At the r²SCAN-D4//ωB97X-D3(BJ) level, the gas-phase dissociative ionization e⁻ + MoCpMe → MoCp⁺ + CH3 + 2 e⁻ (remark: not checked against measurements) shows a reaction threshold energy from thermochemistry at 0 K of 8.75 eV.

At the B2GP-PLYP-D3(BJ)//ωB97X-D3(BJ) level, the gas-phase dissociative electron attachment e⁻ + AuBr3 → AuBr2 + Br⁻ (remark: not checked against measurements) shows a reaction threshold energy from thermochemistry at 0 K of -2.28 eV.

According to B2GP-PLYP-D3(BJ)//ωB97X-D3(BJ), the MoCl(NH2) + Cl⁻ channel of DEA to gaseous MoCl2(NH2) (remark: not checked against measurements) has a reaction threshold energy from thermochemistry at 0 K of 0.72 eV.

According to r²SCAN-D4//ωB97X-D3(BJ), electron-impact ion-pair formation from gas-phase AlCl(OH)2 yielding AlCl(OH)⁺ and OH⁻ (remark: not checked against measurements) has a reaction threshold energy from thermochemistry at 0 K of 11.34 eV.

At the PBE0-D3(BJ)//ωB97X-D3(BJ) level, the gas-phase dissociative electron attachment e⁻ + TeHMe → TeH⁻ + CH3 (remark: not checked against measurements) shows a reaction threshold energy from thermochemistry at 0 K of 0.22 eV.

According to CCSD(T)//ωB97X-D3(BJ), the gas-phase ion-pair formation e⁻ + CH2NMe2 → MeN=CH2⁺ + CH3⁻ + e⁻ (parent molecule: dimethylaminomethyl radical) (remark: not checked against measurements) has a reaction threshold energy from thermochemistry at 0 K of 9.82 eV.

According to r²SCAN-D4//ωB97X-D3(BJ), the gas-phase dissociative electron attachment e⁻ + Sr(O2CH)2 → Sr(O2CH)⁻ + O2CH (remark: not checked against measurements) has a reaction threshold energy from thermochemistry at 0 K of 4.64 eV.

At the r²SCAN-D4//ωB97X-D3(BJ) level, the gas-phase ion-pair formation e⁻ + nacnac → CH3NCCHC(CH3)NCH3⁺ + CH3⁻ + e⁻ (parent molecule: the neutral radical of the N,N'-dimethyl-2,4-pentanediiminato ligand) (remark: not checked against measurements) shows a reaction threshold energy from thermochemistry at 0 K of 8.94 eV.

At the B2GP-PLYP-D3(BJ)//ωB97X-D3(BJ) level, the gas-phase dissociative ionization e⁻ + dmp → (CH3)2NCH2CH2CH + H⁺ + 2 e⁻ (parent molecule: 3-dimethylaminopropyl radical) (remark: not checked against measurements; a ground state's spin is unsure) shows a reaction threshold energy from thermochemistry at 0 K of 18.14 eV.

At the PBE0-D3(BJ)//ωB97X-D3(BJ) level, the gas-phase dissociative ionization e⁻ + GeMeCl2 → GeCl2 + CH3⁺ + 2 e⁻ (remark: not checked against measurements) shows a reaction threshold energy from thermochemistry at 0 K of 11.30 eV.

According to PBE0-D3(BJ)//ωB97X-D3(BJ), dissociative ionization of gaseous CFBr2 into CBr2 + F⁺ + 2 e⁻ by electron impact (remark: not checked against measurements) has a reaction threshold energy from thermochemistry at 0 K of 21.80 eV.

According to r²SCAN-D4//ωB97X-D3(BJ), the gas-phase dissociative electron attachment e⁻ + Ge(OH)(dmap) → Ge(OH)⁻ + dmap (dmap: 1-dimethylamino-2-propoxo) (remark: not checked against measurements) has a reaction threshold energy from thermochemistry at 0 K of 3.40 eV.

According to ωB97M-V//ωB97X-D3(BJ), the gas-phase dissociative electron attachment e⁻ + TiH3Cl → TiH2Cl + H⁻ (remark: not checked against measurements) has a reaction threshold energy from thermochemistry at 0 K of 1.44 eV.

According to B2GP-PLYP-D3(BJ)//ωB97X-D3(BJ), the gas-phase dissociative ionization e⁻ + CoCl2(OMe2) → CoCl(OMe2)⁺ + Cl + 2 e⁻ (remark: not checked against measurements) has a reaction threshold energy from thermochemistry at 0 K of 10.87 eV.

At the PBE0-D3(BJ)//ωB97X-D3(BJ) level, e + BF2(OH) → F + BF(OH)+ + 2e (dissociative ionization, gas phase) (remark: not checked against measurements) shows a reaction threshold energy from thermochemistry at 0 K of 14.77 eV.

According to PBE0-D3(BJ)//ωB97X-D3(BJ), the gas-phase dissociative electron attachment e⁻ + SnMe3(Me-amd) → SnMe2(Me-amd) + CH3⁻ (Me-amd: N,N'-dimethylacetamidinato) (remark: not checked against measurements) has a reaction threshold energy from thermochemistry at 0 K of 2.85 eV.